Calculated properties

compound & space group & functional & result \\
\hline
orthorhombic titanium monosilicide (TiSi) & Cmmm & WC & electronic DOS in a window of about ±0.2 eV centered on the Fermi energy 0.562 states/eV per atom; average Fermi velocity 4.621 10⁵ m/s \\
orthorhombic TaHf$_{2}$IrO$_{8}$ & Cmm2 & r²SCAN & formation enthalpy -2.96 eV per atom \\